Calculated properties

gallium- and tantalum-codoped Hf<sub>0.5</sub>Zr<sub>0.5</sub>O<sub>2</sub>, space group Pbcn (No. 60), cation-site fractions 12.5% Ga and 12.5% Ta, relaxed lattice parameters and positions (zero stress), one Hf<sub>12</sub>Zr<sub>12</sub>Ga<sub>4</sub>Ta<sub>4</sub>O<sub>64</sub> SQS, no configurational averaging / HSE06 on r²SCAN+rVV10 geometries (remark: not checked against measurements) / top of the occupied states relative to that of the polar Pca2_1 phase, anion-aligned: -0.25 eV / CBM relative to the polar Pca21 phase's CBM, anion-aligned: -0.11 eV
lanthanum–aluminum co-doped tetragonal Hf<sub>0.5</sub>Zr<sub>0.5</sub>O<sub>2</sub> (P42/nmc), on 6.25% and 6.25% of cation sites respectively, with 3.12% of O sites vacant as compensation, relaxed lattice parameters and positions (zero stress), one Hf<sub>14</sub>Zr<sub>14</sub>La<sub>2</sub>Al<sub>2</sub>O<sub>62</sub> SQS, no configurational averaging / HSE06 on r²SCAN+rVV10 geometries (remark: not checked against measurements; the polar phase is strongly distorted; the tetragonal cell is distorted, and is tetragonal only on average) / top of the occupied states relative to that of the polar Pca2_1 phase, anion-aligned: -0.11 eV / CBM relative to the polar Pca21 phase's CBM, anion-aligned: 0.29 eV
ZrO<sub>2</sub> + 3.12 at.% Pb (cation basis), orthorhombic Pbca, antipolar, with 1.56% of O sites empty to balance the dopant charge, relaxed lattice parameters and positions (zero stress), one Zr<sub>31</sub>PbO<sub>63</sub> SQS, no configurational averaging / HSE06 on r²SCAN+rVV10 geometries (remark: not checked against measurements) / top of the occupied states relative to that of the polar Pca2_1 phase, anion-aligned: 0.01 eV / CBM relative to the polar Pca21 phase's CBM, anion-aligned: 0.01 eV
P21/c monoclinic phase of Hf<sub>0.5</sub>Zr<sub>0.5</sub>O<sub>2</sub> with Ti dopants occupying 6.25% of cation sites, relaxed lattice parameters and positions (zero stress), one Hf<sub>15</sub>Zr<sub>15</sub>Ti<sub>2</sub>O<sub>64</sub> SQS, no configurational averaging / HSE06 on r²SCAN+rVV10 geometries (remark: not checked against measurements) / top of the occupied states relative to that of the polar Pca2_1 phase, anion-aligned: 0.03 eV / CBM relative to the polar Pca21 phase's CBM, anion-aligned: -0.01 eV
HfO<sub>2</sub> in the centrosymmetric orthorhombic Pbcn structure with gadolinium and scandium substituting for 6.25% and 6.25% of the cations, respectively, and charge-balancing vacancies at 3.12% of the oxygen positions, relaxed lattice parameters and positions (zero stress), one Hf<sub>28</sub>Gd<sub>2</sub>Sc<sub>2</sub>O<sub>62</sub> SQS, no configurational averaging / HSE06 on r²SCAN+rVV10 geometries (remark: not checked against measurements; 4f levels left out) / top of the occupied states relative to that of the polar Pca2_1 phase, anion-aligned: -0.36 eV / CBM relative to the polar Pca21 phase's CBM, anion-aligned: -0.32 eV
antipolar Pbca ZrO<sub>2</sub> co-doped with 6.25% Gd and 3.12% Ce on the cation sublattice and charge-compensated by 1.56% vacancies on the O sublattice, relaxed lattice parameters and positions (zero stress), one Zr<sub>29</sub>Gd<sub>2</sub>CeO<sub>63</sub> SQS, no configurational averaging / HSE06 on r²SCAN+rVV10 geometries (remark: not checked against measurements; 4f levels left out) / top of the occupied states relative to that of the polar Pca2_1 phase, anion-aligned: -0.10 eV / CBM relative to the polar Pca21 phase's CBM, anion-aligned: 0.20 eV
antipolar orthorhombic (Pbca) Hf0.5Zr0.5O2 with Al on 12.5% of the cation sites and Nb on 12.5% of the cation sites, stress-free, one quasi-random Hf12Zr12Al4Nb4O64 cell / HSE06 on r²SCAN+rVV10 geometries (remark: not checked against measurements) / top of the occupied states relative to that of the polar Pca2_1 phase, anion-aligned: -0.03 eV / CBM relative to the polar Pca21 phase's CBM, anion-aligned: -0.25 eV
Lu+Ta co-substituted HfO<sub>2</sub> with the tetragonal P42/nmc structure (cation-site fractions: 6.25% Lu, 6.25% Ta), relaxed lattice parameters and positions (zero stress), one Hf<sub>28</sub>Lu<sub>2</sub>Ta<sub>2</sub>O<sub>64</sub> SQS, no configurational averaging / HSE06 on r²SCAN+rVV10 geometries (remark: not checked against measurements; the tetragonal cell is distorted, and is tetragonal only on average) / top of the occupied states relative to that of the polar Pca2_1 phase, anion-aligned: -0.12 eV / CBM relative to the polar Pca21 phase's CBM, anion-aligned: 0.03 eV
antipolar orthorhombic (Pbca) Hf0.5Zr0.5O2 with Mn on 9.38% of the cation sites and compensating vacancies on 4.69% of the O sites, stress-free, one quasi-random Zr15Hf14Mn3O61 cell / HSE06 on r²SCAN+rVV10 geometries (remark: not checked against measurements) / top of the occupied states relative to that of the polar Pca2_1 phase, anion-aligned: -0.28 eV / CBM relative to the polar Pca21 phase's CBM, anion-aligned: 0.02 eV
non-polar orthorhombic (Pbcn) HfO2 with Al on 6.25% of the cation sites and compensating vacancies on 1.56% of the O sites, stress-free, one quasi-random Hf30Al2O63 cell / HSE06 on r²SCAN+rVV10 geometries (remark: not checked against measurements) / top of the occupied states relative to that of the polar Pca2_1 phase, anion-aligned: -0.27 eV / CBM relative to the polar Pca21 phase's CBM, anion-aligned: -0.16 eV
yttrium–gadolinium co-doped tetragonal Hf<sub>0.5</sub>Zr<sub>0.5</sub>O<sub>2</sub> (P42/nmc), on 6.25% and 6.25% of cation sites respectively, with 3.12% of O sites vacant as compensation, relaxed lattice parameters and positions (zero stress), one Hf<sub>14</sub>Zr<sub>14</sub>Y<sub>2</sub>Gd<sub>2</sub>O<sub>62</sub> SQS, no configurational averaging / HSE06 on r²SCAN+rVV10 geometries (remark: not checked against measurements; the tetragonal cell is distorted, and is tetragonal only on average; nearer to cubic than to tetragonal; 4f levels left out) / top of the occupied states relative to that of the polar Pca2_1 phase, anion-aligned: -0.02 eV / CBM relative to the polar Pca21 phase's CBM, anion-aligned: 0.34 eV
Ti-doped t-Hf<sub>0.5</sub>Zr<sub>0.5</sub>O<sub>2</sub> (P42/nmc, 3.12% Ti on cation sites), relaxed lattice parameters and positions (zero stress), one Zr<sub>16</sub>Hf<sub>15</sub>TiO<sub>64</sub> SQS, no configurational averaging / HSE06 on r²SCAN+rVV10 geometries (remark: not checked against measurements) / top of the occupied states relative to that of the polar Pca2_1 phase, anion-aligned: -0.16 eV / CBM relative to the polar Pca21 phase's CBM, anion-aligned: 0.37 eV
Y+Nb co-substituted HfO<sub>2</sub> with the tetragonal P42/nmc structure (cation-site fractions: 12.5% Y, 12.5% Nb), relaxed lattice parameters and positions (zero stress), one Hf<sub>24</sub>Y<sub>4</sub>Nb<sub>4</sub>O<sub>64</sub> SQS, no configurational averaging / HSE06 on r²SCAN+rVV10 geometries (remark: not checked against measurements) / top of the occupied states relative to that of the polar Pca2_1 phase, anion-aligned: -0.09 eV / CBM relative to the polar Pca21 phase's CBM, anion-aligned: 0.15 eV
nonpolar Pbcn HfO<sub>2</sub> with cation-site fractions of 6.25% W and 3.12% compensating vacancies, relaxed lattice parameters and positions (zero stress), one Hf<sub>29</sub>W<sub>2</sub>O<sub>64</sub> SQS, no configurational averaging / HSE06 on r²SCAN+rVV10 geometries (remark: not checked against measurements) / top of the occupied states relative to that of the polar Pca2_1 phase, anion-aligned: -0.32 eV / CBM relative to the polar Pca21 phase's CBM, anion-aligned: 0.26 eV
gallium-doped ZrO<sub>2</sub>, monoclinic P21/c polymorph, 12.5% cation-site substitution, 3.12% of O sites vacant as compensation, relaxed lattice parameters and positions (zero stress), one Zr<sub>28</sub>Ga<sub>4</sub>O<sub>62</sub> SQS, no configurational averaging / HSE06 on r²SCAN+rVV10 geometries (remark: not checked against measurements; the polar phase is strongly distorted) / top of the occupied states relative to that of the polar Pca2_1 phase, anion-aligned: 0.00 eV / CBM relative to the polar Pca21 phase's CBM, anion-aligned: -0.19 eV
antipolar orthorhombic (Pbca) HfO2 with Fe on 6.25% of the cation sites and compensating vacancies on 1.56% of the O sites, stress-free, one quasi-random Hf30Fe2O63 cell / HSE06 on r²SCAN+rVV10 geometries (remark: not checked against measurements) / top of the occupied states relative to that of the polar Pca2_1 phase, anion-aligned: -0.06 eV / CBM relative to the polar Pca21 phase's CBM, anion-aligned: -0.04 eV